[PBEsol ΔSCF on r2SCAN+rVV10 geometries] α-cristobalite SiO2(101) with 4.9 single silanols per nm², C atom (in a molecule with no bond to the surface; bonded to 3 H and Si; one of 3 alike) of intact adsorbed SiMe3(NEt2), coverage 0.61 per nm² (remark: not checked against measurements): core-level C 1s binding-energy shift (relative to C bonded to 3 H and Si in gaseous SiMe3(NEt2)) = -0.15 eV
[PBEsol ΔSCF on r2SCAN+rVV10 geometries] fluorinated monoclinic HfO2(-111) surface (18.3 F/nm²), C atom (bonded to 2 H, C and S) of intact adsorbed BuSH, θ = 0.76 nm⁻² (remark: not checked against measurements; the surface is metastable, as it has a lower form; a bond of the surface opens): core-level C 1s binding-energy shift (relative to C bonded to 2 H, C and S in gaseous BuSH) = -0.10 eV